formula, space group, system, theory, calculated band gap [eV], measured
ordered CdS0.5Se0.5, No. 156, -, DFT-HSE06, 1.77, -
Cd2BeSe3 (cadmium beryllium selenide), No. 119, -, PBE0@PBE, 2.71, -
ordered Ta0.5Nb0.5Mo, No. 225, -, DFT-PBE, 0.00, -
Ti2Mo intermetallic, No. 164, on the lattice of W2Mo, DFT-PBEsol, 0.00, -
Na2HgO2 (sodium mercury oxide), No. 139, -4.5% biaxial strain in the (001) plane, HSE06@PBE, 2.92, -
delafossite AgInO2, R-3m, -, DFT-PBEsol, 0.29, "band gap = 1.92 eV (α, delafossite)"
NaCl-type strontia, -, -, HSE06@PBE, 5.02, band gap = 5.7 eV
beta-cristobalite silicon dioxide, No. 122, -, HSE06@PBE, 7.72, "SiO2 (amorphous, fused silica): band gap = 8.9 eV"
Tl3TaO4, I-43m, -, HSE06@PBE, 3.35, -
Li8SeS3, Pm-3m, -, HSE06+D3(BJ), 4.01, -
ordered Sc0.5Al0.5N, No. 156, "+2.4% biaxial strain in the (0001) plane, other dimensions held", DFT (LDA), 3.09, -
NiPtAl intermetallic, No. 107, -, DFT-PBE, 0.00, -